compound, theory, remark, ΔH‡(298 K) relative to separated reactants on the doublet surface [kJ mol⁻¹]
abstraction W(CH3)6(g) + OH(g) → W(CH2)(CH3)5(g) + H2O(g), PW6B95-D3(BJ)//ωB97X-D3(BJ), the same calculation in ωB97M-V missed its lab check on activation energies, -19.6